Calculated properties

| Crystal | Space group | System | Functional | Remark | Anisotropic component (A∥ − A<sub>iso</sub>)/2 of the ⁹¹Zr hyperfine tensor [MHz] |
|---|---|---|---|---|---|
| monoclinic ZrO<sub>2</sub> | - | Ti-for-Zr substitution adjacent to an Y-for-Zr substitution (Ti<sub>Zr</sub>–Y<sub>Zr</sub>), charge 0, spin 1/2, about C1 symmetry, nucleus: Zr with 7 O at 2.01 to 2.35 Å, 2.19 Å from the atom with the most spin | DD-PBE0 on HSE06 geometries | a lower, rearranged state exists; the isotropic part lacks core polarization | -0.70 |
| ordered Hf<sub>0.5</sub>Zr<sub>0.5</sub>O<sub>2</sub> | Pc, No. 7 | S-for-O substitution (S<sub>O</sub>), polar orthorhombic phase, Hf and Zr in alternate (001) planes, charge -1, spin 1/2, on the O site with 1 Hf and 2 Zr at a mean 2.11 Å, about C1 symmetry, nucleus: Zr with 7 O at 2.01 to 2.34 Å, 3.83 Å from the atom with the most spin | PBEsol on HSE06 geometries | hardly checked against measurements for such a metal; the orbital term is left out, and may be large; the isotropic part lacks core polarization | 1.20 |